{"compound": "an O vacancy holding one H in amorphous InGaZnO4", "system": "charge -1, with H bonded to In at 1.79 Å, In at 2.30 Å, and 2.61 Å from the nearest O", "method": "r2SCAN", "remark": "a learned potential made the glass; this method's wavenumbers just missed their lab check", "highest harmonic wavenumber of H [cm-1]": 1518, "Bader charge of H [e]": -0.44}
{"compound": "ZrO2", "space_group": "Pca21", "system": "interstitial Ti", "method": "DD-RSH-CAM", "remark": "a lower state may be missing; this method missed its lab check on levels", "zero phonon line (hole capture at charge +3) [eV]": 3.36, "relaxation energy (hole capture at charge +3) [eV]": 1.39, "mean phonon energy (hole capture at charge +3) [meV]": 69, "lower bound on the Huang Rhys factor (hole capture at charge +3)": 20.1, "classical barrier to nonradiative capture (hole capture at charge +3) [eV]": 0.70, "emission peak if radiative (hole capture at charge +3) [eV]": 1.97}
{"compound": "interstitial O2 molecule in amorphous In-Ga-Zn oxide (In:Ga:Zn = 4:2:3)", "method": "HISS", "remark": "a learned potential made the glass; not checked against measurements, and a related check on crystals missed", "standard deviation over sites beside voids of the transition level (-1/-2) [eV]": 0.34, "standard deviation over sites beside voids of the transition level (0/-2) [eV]": 0.30, "standard deviation over sites beside voids of the transition level (0/-1) [eV]": 0.26}
{"compound": "gaseous VH3", "system": "name: vanadium trihydride", "method": "ωB97M-V without VV10//ωB97X-D3(BJ)", "dipole moment [D]": 0.01}
{"compound": "gas-phase reaction CH3NCNCH3 → CH3NC + CH3N", "method": "rev-vdW-DF2//PBE0-D3(BJ)", "remark": "not checked against measurements", "reaction enthalpy at 298 K [kJ/mol]": 357.2}
{"compound": "C2H2 adsorbed on the α-cristobalite SiO2 (101) surface with 2.4 OSiMe3 nm⁻² and 2.4 OH nm⁻²", "system": "0.61 intact molecules per nm²", "method": "HSE06-D3//r2SCAN+rVV10", "remark": "not checked against measurements; one of several forms of this termination; at best metastable, as a reacted form is lower in r2SCAN+rVV10", "adsorption energy (negative if bound) [eV]": -0.38}
{"compound": "monoclinic HfO2", "space_group": "P21/c, no. 14", "system": "point defect N_O, lowest-energy configuration for each charge state", "method": "HSE06", "remark": "the supercell may bias an open shell's anisotropy; its two charges lie on unlike sites or axes; not checked against measurements", "transition level above the valence band top at a hydrostatic volume change of -1.5% (+2/-1) [eV]": 1.726, "transition level above the valence band top at a hydrostatic volume change of +1.5% (+2/-1) [eV]": 1.738, "transition level above the valence band top at -2% biaxial strain in the (001) plane (+2/-1) [eV]": 1.795, "transition level above the valence band top at +2% biaxial strain in the (001) plane (+2/-1) [eV]": 1.727, "transition level above the valence band top at -1% strain under uniaxial stress along [100] (+2/-1) [eV]": 1.750, "transition level above the valence band top at +1% strain under uniaxial stress along [100] (+2/-1) [eV]": 1.704}
{"compound": "chlorine-modified β-Si3N4(10-10), obtained from the clean surface by replacing 3.0 N/nm² with 3 Cl apiece", "system": "lateral cell area of 1.32 nm²", "method": "r2SCAN+rVV10", "remark": "a rebuilt layer, which a real surface needn't reach; this coverage is unstable against its neighbours, or a lower structure was missed", "highest occupied level of the slab's upper half (relative to vacuum) [eV]": -6.97, "lowest unoccupied level of the slab's upper half (relative to vacuum) [eV]": -2.51}
{"compound": "Si(100)-(2×1), with one H on each dimer atom", "system": "reaction Si-H* + HfI4 → Si-I* + HfHI3, 1.18 nm² cell, gas at 10 Pa", "method": "transition-state theory on ωB97M-V//r2SCAN+rVV10", "remark": "r2SCAN+rVV10 missed its lab check on sticking probabilities", "log10 of the net rate per site in s⁻¹, ignoring competing reactions (150 °C)": -7.4, "log10 of the net rate per site in s⁻¹, ignoring competing reactions (250 °C)": -6.3, "log10 of the net rate per site in s⁻¹, ignoring competing reactions (350 °C)": -5.6, "log10 of the net rate per site in s⁻¹, ignoring competing reactions (450 °C)": -5.0}
{"compound": "oxygen vacancy (V_O) close to the interface between amorphous HfO2 and amorphous InGaZn4O7", "system": "2.0 Å into the amorphous InGaZn4O7 from interface 2, total charge +2, reaction: H in the O vacancy + H on a nearby anion → the vacancy + H2", "method": "r2SCAN", "remark": "one path at one site in one model; the H2 is bound to the site; only H's modes are counted; not checked against measurements", "zero-point correction to the forward barrier (with hydrogen) [eV]": -0.142, "zero-point correction to the forward barrier (with deuterium) [eV]": -0.101, "zero-point correction to the reverse barrier (with hydrogen) [eV]": -0.045, "zero-point correction to the reverse barrier (with deuterium) [eV]": -0.032, "zero-point correction to the reaction energy (with hydrogen) [eV]": -0.097, "zero-point correction to the reaction energy (with deuterium) [eV]": -0.069}
{"compound": "a 3-atom W cluster on monolayer MoSe2", "system": "lowest heaped or upright form", "method": "r2SCAN+rVV10", "shortest W-W distance within the cluster [Å]": 2.20, "shortest distance to a surface Se atom [Å]": 2.47, "net Bader charge on the cluster [e]": 0.87, "net Hirshfeld spin moment on the cluster [μB]": 1.1, "adhesion energy against the free cluster frozen in this shape (positive if bound) [eV]": 3.18}
{"compound": "OH-terminated amorphous Al2O3 (7.2 OH nm⁻²)", "system": "bis(ethylbenzene)molybdenum adsorbed on a full inhibitor layer of ethanol (bound by EtOH + OH* → C2H5O* + H2O; 5.4 per nm²), less one molecule per cell,, lateral cell area: 1.11 nm²", "method": "transition-state theory on optB88-vdW//r2SCAN+rVV10", "remark": "not checked against measurements; crowded by its periodic images; one patch of a glass that a learned potential made; the slab has a lower form; with estimated vibrations", "Arrhenius activation energy of molecular desorption (250 °C) [eV]": 1.17, "log10 of the rate constant of molecular desorption in s⁻¹ (150 °C)": 4.5, "log10 of the rate constant of molecular desorption in s⁻¹ (250 °C)": 7.2, "log10 of the rate constant of molecular desorption in s⁻¹ (350 °C)": 9.0}